| Formula | Symmetry | Case | Theory | Remark | Result |
|---|---|---|---|---|---|
| orthorhombic PdNiGeSi | Pmn2_1, No. 31 | (100) facet, film thickness 8.4 Å | GGA-PBE | - | average nearest-neighbor distance 2.353 angstrom; film thickness (nucleus to nucleus) 6.774 angstrom; minimum atomic pair distance r_min 2.222 angstrom |
| orthorhombic Hf2SnGeO8 | Immm, No. 71 | - | GGA-PBE | - | static εr 20.4 |
| monoclinic GeC3O8 | C2, No. 5 | B on the C site (B_C) (site 2 of 2), 1/6 substitution | LDA | - | calculated width of the largest electronic gap close to EF 4.028 eV; calculated HOMO-LUMO energy gap ΔEHL 0.000 eV |
| trigonal Sn3SeTe2 | P-3m1, No. 164 | - | GGA-PBE | doubtful: it includes the strain energy of another functional's geometry | formation energy per atom -0.31 eV per atom |
| orthorhombic TiNiGe2 | Pmn2_1, No. 31 | - | PET-OMat-S (machine-learned potential) | - | minimum optical phonon frequency ω_min at the Γ point (imaginary modes negative) 61.72 cm^-1 |
| rhombohedral ZrNbCN | R3m, No. 160 | (11-20) facet, film thickness 4.8 Å | r²SCAN | doubtful: it includes the strain energy of another functional's geometry | surface formation energy 3.03 J m⁻² |
| half-Heusler TaFeSb | F-43m | (110) surface, 6.3 Å film | WC | doubtful | work function Φ 4.02 eV |
| Zn2PBr | R3m | neutral Zn vacancy (3-fold site), 28-atom cell, from the pure elements | PET-OMat-S (machine-learned potential) | - | defect formation energy 2.81 eV |